PtTiZr2Si4 in Pm, V_Zr (q = 0) (15-fold site), 32 atoms per supercell by r2SCAN meta-GGA → density of states within about 0.4 eV of the Fermi level 0.486 states/eV per atom
Ga3Ba2Si in P-6m2 by DFT (PBEsol) (remark: without LO-TO splitting) → highest zone-center phonon 317 cm⁻¹
Ni5Ir3Si8 in Cm, Ru_Ir (6-fold site), substituted fraction x = 1/6 by HSE06 hybrid DFT → density of states within about 0.4 eV of the Fermi level 0.136 states/eV per atom
Rh3Ge2 in P-3m1, neutral Rh vacancy (12-fold site), 30-atom cell, Ge-rich by DFT (PBEsol) → formation energy 0.71 eV
SbAt3 in R-3 by optB88-vdW → bulk modulus 12 GPa
RbCO2 (010) in Pbam, 11.3 Å slab by HSE06 hybrid DFT (remark: doubtful) → work function 3.97 eV
famatinite-type Cu3AsSe4, Ag_As, substituted fraction x = 1/4 by DFT (PBEsol) → density of states within about 0.4 eV of the Fermi level 0.485 states/eV per atom
Nb4SrLi3O12 in Im-3, V_O (q = 0), relative to the pure elements, supercell of 40 atoms by r2SCAN meta-GGA → formation energy 6.53 eV
Pd2PrSi2 (100) in I4/mmm, 4.1 Å slab by DFT (PBEsol) (remark: not the ground state) → mean distance to the nearest neighbour 2.487 Å, distance between the film's outermost nuclei 2.309 Å, shortest distance between two atoms 2.382 Å
MgScAu2 in P63/mmc, (11-20) surface, 11.3 Å film by PET-OMAD-S (machine-learned potential) → surface energy 1.20 J/m²
ZnRb2Ge in Cmcm, Li_i (q = 0), relative to the pure elements, supercell of 32 atoms by WC (remark: doubtful: it includes the strain energy of another functional's geometry) → formation energy 0.78 eV
cubic Laves phase Al2Pu, V_Pu (q = 0), 24 atoms per supercell by B3PW91 → calculated gap between filled and empty levels 0.000 eV, net spin moment of the cell 6 μB, largest spin moment on one atom 5.438 μB
Pt5InGe in P4/mmm, neutral Pt vacancy (12-fold site), 28-atom cell by HSE06 hybrid DFT → density of states within about 0.4 eV of the Fermi level 0.300 states/eV per atom
W6SeS3 in Amm2 by HSE06 hybrid DFT (remark: doubtful: it includes the strain energy of another functional's geometry) → energy of mixing from W3S2 and W3Se2 in the I4/mmm structure 9.955 meV/atom
La2TiIr4Ge3 in P-4m2 by r2SCAN+D3(BJ) → density of states within about 0.4 eV of the Fermi level 0.630 states/eV per atom
AlMg2NaS4 (100) in I-42m, 15.0 Å slab by r2SCAN+rVV10 → electron affinity 3.59 eV
Heusler AlCo2Ta, Ru_Co, substituted fraction x = 1/16 by r2SCAN+rVV10 → density of states within about 0.4 eV of the Fermi level 0.216 states/eV per atom, spin polarisation near the Fermi level 97.06 %, net spin moment of the cell 15 μB, largest spin moment on one atom 1.245 μB
Co3Mn4 in R-3, Cd_Mn (next to 6 Co and 2 Mn), substituted fraction x = 1/16 by r2SCAN meta-GGA → density of states within about 0.4 eV of the Fermi level 0.885 states/eV per atom, spin polarisation near the Fermi level 25.49 %, net spin moment of the cell 63.89 μB, largest spin moment on one atom 3.679 μB
ZrYB4 in P6/mmm, V_B (q = 0), 24 atoms per supercell by HSE06 hybrid DFT → density of states within about 0.4 eV of the Fermi level 0.231 states/eV per atom
NbSe2I2 in C2/m, sheet, 2 layers by r2SCAN+D3(BJ) → electron affinity 4.13 eV
half-Heusler PtTiGe in F-43m, Lu_Pt, substituted fraction x = 1/8 by WC (remark: doubtful: it includes the strain energy of another functional's geometry) → substitution energy 1.80 eV
Mo4W5 in C2/m by HISS → density of states within about 0.2 eV of the Fermi level 0.322 states/eV per atom
Pd3Pt5 in R-3m by SOGGA → density of states within about 0.4 eV of the Fermi level 1.585 states/eV per atom
Zn2CdMgO4 (100) in I-4m2, 6.6 Å slab by HSEsol (remark: doubtful: it includes the strain energy of another functional's geometry) → surface energy 0.75 J/m²
Ga4Rh5Fe (101) in P4/mmm, 11.7 Å slab by r2SCAN+rVV10 → density of states within about 0.2 eV of the Fermi level 0.322 states/eV per atom, spin polarisation near the Fermi level -10.76 %, largest spin moment on one atom 3.463 μB
tetragonal YC2 in I4/mmm, (001) surface, 15.4 Å film by r2SCAN meta-GGA → density of states within about 0.2 eV of the Fermi level 0.304 states/eV per atom
cobalt(II) telluride in P4/nmm, Au_Co, substituted fraction x = 1/16 by rVV10 → substitution energy 0.73 eV
Li2H6PtO6 in P-3, Na_Li, substituted fraction x = 1/6 by r2SCAN+D3(BJ) → calculated widest gap near the Fermi level 2.972 eV, calculated gap between filled and empty levels 2.972 eV
Co2Al3 in R-3m by DFT (PBEsol) → formation energy -0.22 eV per atom
wurtzite ZnTe in P63mc, Cr substituting for Zn, 1 in 18 by PBEsol+DMFT → largest lasting moment of a d shell in the paramagnet 4.291 μB, largest instantaneous moment of a d shell 4.374 μB
ZnBa2Si3 in Fmmm, Al_Zn, substituted fraction x = 1/4 by vdW-DF-cx (remark: doubtful: it includes the strain energy of another functional's geometry) → substitution energy 0.06 eV
FeLiRb2F6 in Fm-3m, Sn_Fe, substituted fraction x = 1/4 by r2SCAN meta-GGA → lattice constant a 8.226 Å, mean distance from the doped site to its 6 nearest neighbours 1.979 Å, change in volume per atom 1.852 %